Simulation summary

Within r²SCAN+U, cubic Cu3EuO4 (No. 223) is found to have a shear elastic modulus of 60 GPa and an elastic modulus of 160 GPa.
tetragonal Sn2TiO6 (No. 136) was studied in r²SCAN, where its shear elastic modulus equals 104 GPa and its elastic modulus equals 270 GPa.
monoclinic V6O13 (hexavanadium tridecaoxide) (No. 12) was studied in r²SCAN+U, where its shear elastic modulus equals 74 GPa and its elastic modulus equals 194 GPa.
Ag2AlBSe4 (I-4) was studied in r²SCAN+rVV10, where its shear elastic modulus equals 11 GPa and its elastic modulus equals 33 GPa.
Within r²SCAN, tetragonal MnCoLiO4 (No. 91) is found to have a shear elastic modulus of 81 GPa and an elastic modulus of 208 GPa.
Within r²SCAN+rVV10, hexagonal bismuth phosphate (No. 152) is found to have a shear elastic modulus of 45 GPa and an elastic modulus of 112 GPa.
Si2Se (Cmcm) was studied in r²SCAN+D4, where its shear elastic modulus equals 26 GPa and its elastic modulus equals 63 GPa.
Within r²SCAN, rhombohedral HoNaSe2 (No. 166) is found to have a shear elastic modulus of 29 GPa and an elastic modulus of 71 GPa.
orthorhombic Cd5Ag5Sr2 (No. 47) was studied in r²SCAN, where its shear elastic modulus equals 23 GPa and its elastic modulus equals 61 GPa.
Hf6ON2 (P-31m) was studied in r²SCAN, where its shear elastic modulus equals 126 GPa and its elastic modulus equals 310 GPa.
orthorhombic Sn2CaSb2 (No. 63) was studied in r²SCAN+rVV10, where its shear elastic modulus equals 21 GPa and its elastic modulus equals 53 GPa.
hexagonal lanthanum oxysulfide was studied in r²SCAN, where its shear elastic modulus equals 53 GPa and its elastic modulus equals 135 GPa.